DFT results

| Compound | Space group | Functional | Average frequency weighted by the K partial VDOS [1/cm] | Average frequency weighted by the Na partial VDOS [1/cm] | Average frequency weighted by the B partial VDOS [1/cm] | Average frequency weighted by the N partial VDOS [1/cm] |
|---|---|---|---|---|---|---|
| BKN2Na2 | I4/mmm | r²SCAN | 109 | 207 | 773 | 464 |